First-principles data

* tetragonal ScRbF$_2$Cl$_2$ (P4/mmm, no. 123): DFT (r2SCAN) lattice constant a 4.059 Å, lattice constant c 8.492 Å, density 2.841 g/cm³, mean distance to the nearest neighbour 2.407 Å, mean distance from Sc to its 4 nearest neighbours 2.029 Å
* orthorhombic ReNb$_2$TaS$_8$ (Imm2, no. 44), arsenic atom occupying a sulfur lattice site (As$_{\mathrm{S}}$) (site 3 of 4), substituted fraction x = 1/16: r²SCAN+D3(BJ) lattice constant a 3.274 Å, lattice constant b 24.07 Å, lattice constant c 5.670 Å, mean distance from the doped site to its 3 nearest neighbours 2.581 Å, change in volume per atom -0.110 %